DFT results

## tetragonal AgHg2AlS4 (space group No. 121)
HSE06 hybrid DFT results
remark: doubtful
directionally averaged hole effective mass (harmonic mean): 0.688 m0

## rhombohedral ScGeBiTe4 (space group No. 160), 2D sheet, 1-layer-thick film
rev-vdW-DF2 results
directionally averaged hole effective mass (harmonic mean): 0.410 m0

## triclinic Ag3AuHg4S4 (space group No. 2)
DFT (PBEsol) results
remark: doubtful: it relaxed to a cell whose proportions differ from the given one's by over 8%
directionally averaged hole effective mass (harmonic mean): 0.380 m0
modulus of rigidity (Hill average): 6.14 GPa
VRH Young's modulus: 17.29 GPa
highest Gamma-point phonon wavenumber of the calculated cell: 338.0 cm^-1
E_mix (ref. AuHgS and AgHgS, both C2/m): -0.325 meV atom⁻¹
Poisson's ratio from the Hill-averaged bulk and shear moduli: 0.409

## orthorhombic Cs2AsPS6 (space group No. 44)
r2SCAN meta-GGA results
remark: doubtful
directionally averaged hole effective mass (harmonic mean): 1.577 m0

## rhombohedral Cd3Zn2SeTe4 (space group No. 160)
rev-vdW-DF2 results
directionally averaged hole effective mass (harmonic mean): 0.142 m0

## monoclinic Li3AlGa2O6 (space group No. 12)
DFT (PBEsol) results
directionally averaged hole effective mass (harmonic mean): 1.615 m0
modulus of rigidity (Hill average): 88.41 GPa
VRH Young's modulus: 218.6 GPa
highest Gamma-point phonon wavenumber of the calculated cell: 603.2 cm^-1
E_mix (ref. LiAlO2 and LiGaO2, both R-3m): 7.138 meV atom⁻¹
Poisson's ratio from the Hill-averaged bulk and shear moduli: 0.236

## monoclinic Sb4S2SeTe3 (space group No. 8)
DFT-LDA results
directionally averaged hole effective mass (harmonic mean): 0.263 m0

## monoclinic SnGeSeS (space group No. 7)
r2SCAN+rVV10 results
directionally averaged hole effective mass (harmonic mean): 0.833 m0
E_mix (ref. SnGeS2 and SnGeSe2, both P21/c): 5.728 meV atom⁻¹

## BaSr3Pd4Te4 (space group C2)
r2SCAN meta-GGA results
directionally averaged hole effective mass (harmonic mean): 0.421 m0
E_mix (ref. BaPdTe and SrPdTe, both I41md): 4.976 meV atom⁻¹

## triclinic Pb5TeSe4 (space group No. 2)
DFT (PBEsol) results
remark: doubtful: the gap is so narrow that the bands may be inverted
directionally averaged hole effective mass (harmonic mean): 0.101 m0

## tetragonal NaAg2Cl3 (space group No. 139)
r2SCAN meta-GGA results
directionally averaged hole effective mass (harmonic mean): 0.758 m0

## orthorhombic bismuth orthoniobate (space group No. 36)
DFT-LDA results
directionally averaged hole effective mass (harmonic mean): 1.472 m0

## tetragonal Pt2OCl2 (space group No. 141)
r2SCAN meta-GGA results
directionally averaged hole effective mass (harmonic mean): 1.614 m0

## Cd4HgSeTe4 (space group Imm2)
r2SCAN+SOC results
directionally averaged hole effective mass (harmonic mean): 0.126 m0

## tetragonal Cs4Ca4AsPSb2 (space group No. 107)
r2SCAN-L results
remark: doubtful
directionally averaged hole effective mass (harmonic mean): 1.979 m0

## monoclinic La5NO2S4 (space group No. 12)
DFT (PBEsol) results
directionally averaged hole effective mass (harmonic mean): 1.912 m0

## monoclinic Cd4ZnTe5 (space group No. 8)
N12 results
directionally averaged hole effective mass (harmonic mean): 0.156 m0

## monoclinic CoAsO4 (space group No. 12), 2D sheet, number of layers: 2
rVV10 results
remark: doubtful
directionally averaged hole effective mass (harmonic mean): 3.621 m0

## tetragonal Mg2CdZnSe4 (space group No. 121)
WC results
directionally averaged hole effective mass (harmonic mean): 0.319 m0

## monoclinic CuC4N2H4Cl2 (space group No. 12), 2D sheet, 1-layer-thick film
r2SCAN+D3(BJ)-ATM results
directionally averaged hole effective mass (harmonic mean): 1.489 m0
max. atomic spin moment ms: 0.611 μ_B

## rhombohedral GaAlS3 (space group No. 161)
r2SCAN meta-GGA results
directionally averaged hole effective mass (harmonic mean): 0.634 m0
highest Gamma-point phonon wavenumber of the calculated cell: 394.2 cm^-1

## monoclinic Li2H6S3O (space group No. 8)
SG4 results
remark: doubtful
directionally averaged hole effective mass (harmonic mean): 2.111 m0

## rhombohedral BaBi2B2O7 (space group No. 155)
r2SCAN meta-GGA results
directionally averaged hole effective mass (harmonic mean): 1.334 m0

## Mg2MnBr6 (space group P-31m)
rVV10 results
remark: doubtful
directionally averaged hole effective mass (harmonic mean): 1.180 m0

## rhombohedral Os4Si3Ge (space group No. 146)
r2SCAN meta-GGA results
directionally averaged hole effective mass (harmonic mean): 0.842 m0
median optical transition energy: 3.267 eV
E_mix (ref. OsGe and OsSi, both P213): 10.17 meV atom⁻¹

## monoclinic Cd2Al8Sb2AsP5Se2 (space group No. 6)
r2SCAN meta-GGA results
directionally averaged hole effective mass (harmonic mean): 0.331 m0
E_mix (ref. CdAl4SbAs3Se and CdAl4SbP3Se, both Pm): -0.119 meV atom⁻¹

## tetragonal Rb2HgGeSe4 (space group No. 121)
DFT (PBEsol) results
directionally averaged hole effective mass (harmonic mean): 0.627 m0
modulus of rigidity (Hill average): 9.92 GPa
VRH Young's modulus: 25.83 GPa
elastic constant C11: 36.59 GPa
elastic constant C12: 12.40 GPa

## KBiSTe (space group R3m)
r2SCAN meta-GGA results
remark: doubtful
directionally averaged hole effective mass (harmonic mean): 2.178 m0

## triclinic CuInTeS (space group No. 1)
HSE06 hybrid DFT results
directionally averaged hole effective mass (harmonic mean): 0.278 m0

## Pb3SSeTe (space group C2/m)
r2SCAN+rVV10 results
directionally averaged hole effective mass (harmonic mean): 0.152 m0

## monoclinic YAlNb2O8 (space group No. 5)
HLE16 results
remark: doubtful
directionally averaged hole effective mass (harmonic mean): 3.433 m0

## KAg2VO4 (space group I-42m)
r2SCAN meta-GGA results
directionally averaged hole effective mass (harmonic mean): 1.087 m0